First-principles data

[DSH] rhombohedral KNbO3 [R3m], +1.5% uniaxial strain along [1-100], other dimensions held: theoretical minimum direct energy gap = 5.782 eV
[HSE] Al5 As3 P2 [No. 119]: theoretical minimum direct energy gap = 2.248 eV
[HISS] Al1 As2 Bi3 Ga4 [No. 44], lattice parameters set to Ga4AlAs2Sb3 values (remark: doubtful): theoretical minimum direct energy gap = 0.277 eV
[TASK] Cd1 Se3 Te1 Zn3 [No. 8], [001] axis strained by +3%, remaining dimensions unchanged: theoretical minimum direct energy gap = 1.575 eV